Computed values

Calculations on Cu6GaGe (space group P-6m2) with SevenNet-0 (machine-learned potential) yield an elastic stiffness constant C44 of 12.47 GPa, an isotropic Poisson ratio (VRH) of 0.428, an isotropic aggregate VP of 3.982 km/s, an isotropic aggregate VS of 1.411 km/s and an elastic Debye temperature θD of 204.7 K.
With DFT (LDA), we obtain for CaMgZnAl (space group F-43m) an elastic stiffness constant C44 of 52.13 GPa, an isotropic Poisson ratio (VRH) of 0.234, an isotropic aggregate VP of 5.347 km/s, an isotropic aggregate VS of 3.149 km/s and an elastic Debye temperature θD of 384.6 K.
With PET-OMAD-S (machine-learned potential), we obtain for Mo2GaC (space group P-6m2) an elastic stiffness constant C44 of 136.2 GPa, an isotropic Poisson ratio (VRH) of 0.266, an isotropic aggregate VP of 6.445 km/s, an isotropic aggregate VS of 3.637 km/s and an elastic Debye temperature θD of 515.4 K.
Calculations on Cs2GeClBr5 (space group I4mm) with PET-OMAD-S+D3(BJ) (machine-learned potential) yield an elastic stiffness constant C44 of 12.95 GPa, an isotropic Poisson ratio (VRH) of 0.253, an isotropic aggregate VP of 2.515 km/s, an isotropic aggregate VS of 1.447 km/s and an elastic Debye temperature θD of 153.9 K.